{"compound": "Tl2ClBr", "space_group": "P4mm", "system": "on the lattice of Cs2ClBr", "method": "AM05", "remark": "doubtful", "m_h* (harmonic average over directions) [m_e]": 2.196}